First-principles data

According to r2SCAN, Al₇BN₈ (Cm) has a K_0 of 221 GPa.

According to r2SCAN+rVV10, RbNb₆Se₈ (P-3) has a K_0 of 90 GPa.

According to r2SCAN, Zr₃Zn₃O (Fd-3m) has a K_0 of 134 GPa.

At the r2SCAN level, pyrite-type PtBi2 (Pa-3) shows a K_0 of 93 GPa.

According to r2SCAN, In₃GaO₆ (R-3) has a K_0 of 178 GPa.

At the r2SCAN level, Sc₂VIr₅B₂ (P4/mbm) shows a K_0 of 252 GPa.

At the r2SCAN+rVV10 level, Ca₂V₂O₇ (P-1) shows a K_0 of 75 GPa.

According to r2SCAN, KGe₃As₃ (Pnma) has a K_0 of 21 GPa.

At the r2SCAN+U level, HfGeVO₆ (P2/c) shows a K_0 of 230 GPa.

According to r2SCAN, Er₃AsS₂ (Immm) has a K_0 of 99 GPa.

At the r2SCAN+rVV10 level, Cu₂BeGeTe₄ (I-42m) shows a K_0 of 59 GPa.

At the r2SCAN level, Hf₂Mo₂C₃ (C2/m) shows a K_0 of 223 GPa.

At the r2SCAN level, ScW₂Al₄ (I4/mmm) shows a K_0 of 157 GPa.

At the r2SCAN+rVV10 level, InNbS₂ (P-6m2) shows a K_0 of 62 GPa.

According to r2SCAN, Zr₃B₄ (Immm) has a K_0 of 197 GPa.

According to r2SCAN+rVV10, SrLaTe₂ (R-3m) has a K_0 of 47 GPa.

According to PBEsol, ScNiBC (P4/nmm) has a K_0 of 189 GPa.

According to r2SCAN+rVV10, Cd₅Te₄S (Imm2) has a K_0 of 45 GPa.

According to r2SCAN, IrTaO₄ (I4₁md) has a K_0 of 265 GPa.

According to r2SCAN, Mn₃Pt₅ (Cmmm) has a K_0 of 200 GPa.

Experimentally, YVO4 (I41/amd) has a bulk modulus of 138 GPa. At the r2SCAN level, YVO4 (I41/amd) shows a K_0 of 139 GPa.

At the r2SCAN level, Sc2MoO6 (P42/mnm) shows a K_0 of 196 GPa.

According to r2SCAN+U, NaCrW₂O₈ (P2/c) has a K_0 of 105 GPa.

At the r2SCAN level, Sr₂P₆O₁₇ (P2₁) shows a K_0 of 31 GPa.

According to r2SCAN+rVV10, CuMg2InSe4 (Cm) has a K_0 of 55 GPa.

According to r2SCAN, Mg₃TcN₄ (Pmn2₁) has a K_0 of 127 GPa.

According to r2SCAN, TlCuMnS₂ (I-4m2) has a K_0 of 43 GPa.

According to r2SCAN, FeCoB (Fmmm) has a K_0 of 263 GPa.

According to r2SCAN, CuCo₄S₈ (F-43m) has a K_0 of 86 GPa.

According to r2SCAN, CaCu4As2 (R-3m) has a K_0 of 90 GPa.

According to r2SCAN+rVV10, AlGe₂Sb (I-42d) has a K_0 of 61 GPa.

At the r2SCAN level, Sr₂Ir₂Cu (Immm) shows a K_0 of 89 GPa.